First-principles data

Calculations on iron at a substitutional site (FeC) in C (space group Fd3̄m) (charge -1, spin 1/2, about C3v symmetry, nucleus: C with 4 C at 1.52 to 1.55 Å, 3.84 Å from the atom with the most spin, mean of 3 alike) with PBEsol on HSE06 geometries yield an isotropic ¹³C hyperfine coupling a of 27.0 MHz, an axial ¹³C hyperfine coupling b (A∥ = a + 2b) of 2.09 MHz and a net spin on the atom (in its Voronoi cell) of 0.019 electrons.
With DD-PBE0 on HSE06 geometries, we obtain for Cd on Si's site in 4H-SiC (space group P63mc) (4H polytype, charge +1, spin 3/2, on the hexagonal site of Si, about C3v symmetry, nucleus: C with 4 Si at 1.88 to 1.89 Å, 2.88 Å from the atom with the most spin, mean of 3 alike, the higher in isotropic coupling's size of 2 such) an isotropic ¹³C hyperfine coupling a of 3.40 MHz, an axial ¹³C hyperfine coupling b (A∥ = a + 2b) of 1.74 MHz and a net spin on the atom (in its Voronoi cell) of 0.047 electrons.